1. amorphous Si3N4 with 4.3 F and 4.3 NH per nm², N atom (bonded to 2 C and Hf, and to Si of the surface) of intact adsorbed Hf(NMe2)4, coverage 0.86 per nm²: HSE06 ΔSCF on r2SCAN+rVV10 geometries (remark: not checked against measurements; one small patch, and a learned potential made the glass; the surface is metastable, as it has a lower form) N 1s core-level shift with respect to N bound to 2 C and Hf in gas-phase Hf(NMe2)4 0.89 eV
2. Si3H8 adsorbed on Co/Si-terminated CoSi(100) precovered with 1.9 (EtCp) per nm², surface cell area 1.56 nm²: optB88-vdW//rev-vdW-DF2 (remark: the same calculation in rev-vdW-DF2 missed its lab check on clean surfaces; it may split as it lands; an adsorbate has partly split; an adsorbed state may be short-lived; the clean surface's cell may differ in width) ΔΔE_ads vs. clean surface (positive = weaker binding) 0.51 eV
3. hydroxylated monoclinic HfO2(-111), with 2.3 terminal OH and 2.3 bridging OH per nm², surface Hf atom (bonded to 6 O, and to Br of the adsorbate; 1.8 Å below the adsorbate-free surface's top heavy atom) beside the adsorbed product of the step O-HfBr3* + H2O → O-HfBr2(OH)* + HBr (earlier: HfBr4 binds at O-H and loses Br as HBr), coverage 0.76 per nm²: r2SCAN+rVV10 (remark: the product may have lower forms) shortest Hf–O bond 2.05 Å, largest bonded Hf–O distance 2.27 Å, substrate–adsorbate bond distance d(Hf–Br) 2.92 Å
4. amorphous In-Ga-O with In:Ga = 1:5, O atom (bonded to 3 Ga at 1.88 to 1.93 Å), quenched sample no. 5, free of defects: DFT-r2SCAN (remark: such values missed their lab check; a learned potential made the glass) NQCC C_Q for ¹⁷O 6.78 MHz, quadrupole asymmetry parameter η 0.14
5. zinc blende InP (space group F-43m), Pt-for-In substitution, energetically preferred configuration in each charge state: DFT-HSE06 (remark: the spin is unsure) defect level E(+1/0) − Ev, hydrostatic strain with ΔV/V₀ = -1.5% 0.280 eV, defect level E(+1/0) − Ev, hydrostatic strain with ΔV/V₀ = +1.5% 0.287 eV, (+1/0) transition level above the valence band maximum under -2% biaxial (001) in-plane strain, for the lowest-energy orientation 0.281 eV, (+1/0) transition level above the valence band maximum under +2% biaxial (001) in-plane strain, for the lowest-energy orientation 0.291 eV, Fermi level above EV at which the stable charge state changes between +1 and 0, for the lowest-energy defect orientation at -1% strain under uniaxial stress along [110] 0.261 eV, Fermi level above EV at which the stable charge state changes between +1 and 0, for the lowest-energy defect orientation at +1% strain under uniaxial stress along [110] 0.285 eV
6. GaAs (space group F-43m), interstitial F at the As core of the Lomer edge dislocation, Burgers vector 1/2⟨110⟩, line along ⟨110⟩, glide plane (001), core structure: 5/7 ring, one defect per 16.0 Å of line: HSE06 on r2SCAN geometries (remark: the same calculation in r2SCAN missed its lab check in Si; includes the potential of a charged line, which depends on the cell; the crystal between the cell's cores is strongly sheared) binding energy to the dislocation in charge state -1 (positive = attractive) 1.40 eV
7. wurtzite AlN, vacancy-Zr pair (Vac(Al)–Zr(Al)), charge +1, spin 3/2, about Cs symmetry, nucleus: N with 2 Al at 1.84 to 1.85 Å and 1 Zr at 1.96 Å, 3.27 Å from the atom with the most spin: DFT-HSE06 (remark: the ground state is unsure) isotropic hyperfine parameter A_iso of ¹⁴N 5.50 MHz, ¹⁴N anisotropic hyperfine constant b (A∥ = a + 2b) 2.25 MHz, integrated spin magnetization in the atom's Voronoi volume 0.145 electrons, net s-electron spin within the atom's projector augmented-wave sphere 0.007 electrons, l = 1 component of the spin population in the atom's PAW sphere 0.102 electrons
8. amorphous Ga2O3, O atom (bonded to 3 Ga at 1.83 to 2.01 Å) (the 2nd highest in coupling of 5 such), defect-free, quenched sample 6: HSE06 on r2SCAN geometries (remark: such values missed their lab check; a learned potential made the glass) NQCC C_Q for ¹⁷O 6.50 MHz
9. Ni in place of one Si atom 2.8 Å below the Si/Ti-terminated C54-TiSi2(131) surface, axes a < b < c: rev-vdW-DF2 (remark: this method missed its lab check on pure metals) substitutional formation energy referenced to ferromagnetic solid Ni and to solid Si 0.69 eV, energy change on moving the impurity to this site from an equivalent site 4.6 Å below the surface -0.43 eV
10. alpha-Al2O3 (space group R-3c), W on Al's site, net spin 1 μB at charge -2 and 0 μB at charge -3: DFT-HSE06 (remark: one charge is never the lowest (negative U); a lower state was found) ΔQ (-2/-3) 4.58 amu^½ Å, peak atomic displacement for the -2/-3 charge-state pair 0.63 Å
11. Gd-doped wurtzite GaN with Gd on 33.3% of cation sites, (0001) film, εxx = εyy = +3%, single SQS cell (Ga32Gd16N48), lowest unconstrained switching pathway found, 48 f.u. switched: HSE06 on r2SCAN+rVV10 geometries (remark: 4f levels left out) theoretical bandgap energy (at the transition state) 2.37 eV
12. amorphous SiO2 with a surface OH density of 4.1 nm⁻², band of the bend of OH bonded to Si (mixed with the antisymmetric N-C stretch of CH3 bonded to N; rock of CH3 bonded to N; the higher in wavenumber of 2 such; 2 modes per cell) at the reacting site before the step O-H* + O-Hf(C5H5)(NMe2)2* → (O)2Hf(C5H5)(NMe2)* + HNMe2 (earlier: HfCp(NMe2)3 binds at O-H and loses NMe2 as HNMe2), cell area 1.5 nm²: rev-vdW-DF2 (remark: such values missed their lab check in r2SCAN+rVV10; one small patch, and a learned potential made the glass) intensity-weighted mean harmonic frequency 1119 cm^-1
13. diamond-cubic Ge, Sb-B pair (Sb(Ge)–B(Ge)), at the measured lattice, charge 0, atom: Sb with 1 B at 2.33 Å and 3 Ge at 2.65 Å, part of the defect: PBEsol ΔSCF on r2SCAN geometries (remark: such values missed their lab check, which had only other elements; one k-point can split like atoms by about 0.3 eV) Sb 3d XPS chemical shift vs. Sb on the Ge site (q = +1) -0.21 eV
14. oxygen vacancy near the a-SiO2/a-InGaZnO4 interface (model 2), distance from interface 1 into the amorphous SiO2: 0.4 Å: TASK (remark: one site in one model; a metastable level in HSE06; includes a wider rearrangement of the stack; an unsure charge correction; the same calculation in HSE06 missed its lab check) ε(+2/+1) − E_VBM, a-InGaZnO4 0.87 eV
15. amorphous In-Ga-Zn oxide (In:Ga:Zn = 3:1:1), O atom (bonded to 2 In and 2 Zn at 2.05 to 2.17 Å), defect-free, quenched sample 7: DFT-r2SCAN (remark: such values missed their lab check; a learned potential made the glass) NQCC C_Q for ¹⁷O 2.21 MHz, quadrupole asymmetry parameter η 0.79
16. 3-atom tin cluster supported on monolayer SnS2 in the 1T phase, unreacted adsorbed state: r2SCAN+rVV10 (remark: this method missed its lab check) energy of the heaped or upright form relative to the flat-lying form 0.78 eV